First-principles data

Task: estimate the GFN1-xTB (tight binding) result for In5AlP4As2 (space group P3m1, No. 156) (+0.8% biaxial strain in the (0001) plane).
Answer: volume 26.1 Å³/atom

Q: What does vdW-DF2 give for Si5C (space group P3m1)?
A: The volume is 17.9 Å³/atom.